DFT results

Formula, Symmetry, Functional, Remark, Net moment [μB/atom]
MgPdIn, F-43m, PBEsol, -, 0.00
ZrNb, P4/mmm, r²SCAN, -, 0.00
NaSi3BO8, P-1, r²SCAN+rVV10, -, 0.00
Cs2TeF6, "Fm-3m, #225", r²SCAN+rVV10, -, 0.00
LiTaCoH5, "Imm2, #44", r²SCAN, -, 0.25
Ba2LaN2H, "P-3m1, #164", HSE06, -, 0.00
CaAl2C2, "P-3m1, #164", PBEsol, -, 0.00
LiMn2FeO6, "R3, #146", r²SCAN+U, -, 0.10
LaBiMn2O6, "R3, #146", PBE0, -, 0.80
CaPb, "P4/mmm, #123", r²SCAN, -, 0.00
RbKSe, "P-62m, #189", r²SCAN+rVV10, -, 0.00
ScPdP, F-43m, r²SCAN+rVV10, -, 0.00
rhombohedral antimony(III) iodide, -, r²SCAN+rVV10, -, 0.00
(NF3)(BrF5), "Cmc21, #36", r²SCAN+D4, -, 0.00
BaBiBr, "I4/mmm, #139", r²SCAN+rVV10, -, 0.00
ThGe2O6, "R32, #155", r²SCAN, -, 0.00
ordered LiNiGe0.5Si0.5, "P4mm, #99", r²SCAN, -, 0.00
La2NICl2, "Ima2, #46", r²SCAN, -, 0.00
VMoFe, I4mm, r²SCAN, -, 0.00
SmPtSn, "Pnma, #62", r²SCAN, 4f moments left out, 0.00
Sr2N, R-3m, r²SCAN, -, 0.00
LaBiMgO3(TeO3), "R3, #146", r²SCAN, -, 0.00
BaPtSe, "P213, #198", HSE06, -, 0.00
Ba2Sr4N3H3, "Cm, #8", r²SCAN+rVV10, -, 0.00
Th3Ru2Al4, "P-6, #174", r²SCAN, -, 0.00
KRa2LaO4, "Cmmm, #65", r²SCAN, -, 0.00
MgAl2GeAs4, I-42m, r²SCAN+rVV10, -, 0.00
HfBeSi, "P63/mmc, #194", PBEsol, -, 0.00
Sc3CdN, "Pm-3m, #221", r²SCAN+rVV10, -, 0.00
Ta2VSi, "I-42m, #121", r²SCAN, -, 0.00
LiCaBi, "Pnma, #62", r²SCAN, -, 0.00
Ca2Co2AlC, Immm, r²SCAN, -, 0.00